Simulation summary

r2SCAN with HSE06 band edges predicts that an interstitial hydrogen atom in RbAg₃S₂ (No. 12) (defect formation energy minimized over growth conditions) (remark: further charges may be stable) has a ΔEf(q = +1) with the Fermi energy at the VBM of 0.47 eV and a ΔEf(q = -1) with the Fermi energy at the VBM of 2.55 eV.
r2SCAN+rVV10 with HSE06 band edges gives a cadmium-on-silver antisite in AgCuCdSnSe₄ (No. 82) (defect formation energy minimized over growth conditions) a ΔEf(q = +1) with the Fermi energy at the VBM of -0.18 eV and a ΔEf(q = 0) with the Fermi energy at the VBM of 0.43 eV.
r2SCAN+rVV10 with HSE06 band edges predicts that a beryllium-on-aluminum substitution in YMgAlSe₄ (No. 74) (defect formation energy minimized over growth conditions) has a ΔEf(q = +3) with the Fermi energy at the VBM of 1.62 eV, a ΔEf(q = +2) with the Fermi energy at the VBM of 1.13 eV, a ΔEf(q = 0) with the Fermi energy at the VBM of 1.50 eV and a ΔEf(q = -1) with the Fermi energy at the VBM of 1.85 eV.
r2SCAN with HSE06 band edges predicts that an aluminum-on-silicon substitution in TiSi₂O₆ (No. 15) (defect formation energy minimized over growth conditions) (remark: further charges may be stable) has a ΔEf(q = 0) with the Fermi energy at the VBM of 2.02 eV and a ΔEf(q = -1) with the Fermi energy at the VBM of 3.61 eV.